| compound | space group | theory | E_form [eV per atom] |
|---|---|---|---|
| trigonal ordered Cd₀.₅Zn₀.₅S₀.₇₅Te₀.₂₅ | P3m1 | PET-OMat-S (machine-learned potential) | -0.57 |